DFT results

FeNi3Cu4 (space group I4/mmm), at 15 GPa by GAM → DOS near E_F (about ±0.2 eV) 0.871 states/eV per atom, near-E_F spin polarization -45.55 %, maximum local spin moment 2.971 Bohr magnetons
tetragonal In3GaAs4 (space group I4/mmm), biaxially strained by +1.6% in the (001) plane by BEEF-vdW → DOS near E_F (about ±0.2 eV) 0.588 states/eV per atom
orthorhombic Sr2TaNO3 (space group Immm) by BEEF-vdW → directionally averaged hole effective mass (harmonic mean) 0.368 m₀
trigonal Ba3FeSn2O9 (space group P-3m1) by LAK → total magnetic moment per atom 0.3 μB/atom
B3Al5As3P5 (space group R3m) by r²SCAN → directionally averaged hole effective mass (harmonic mean) 0.385 m₀
cubic RhRu7 (space group Fm-3m), fixed RhCo7 cell by PBEsol+SOC → DOS near E_F (about ±0.2 eV) 0.732 states/eV per atom
monoclinic Ti5Co2 (space group C2/c), at a pressure of 15 GPa by r²SCAN → volume 14 Å³ per atom
orthorhombic TaWIrRh5 (space group Amm2) by PBEsol → DOS near E_F (about ±0.2 eV) 0.567 states/eV per atom, VRH shear modulus G 167.5 GPa, Young's modulus E in the Hill approximation 427.4 GPa, isotropic Poisson ratio (VRH) 0.276, v_L (polycrystal) 5.860 km/s, polycrystalline transverse sound velocity 3.259 km/s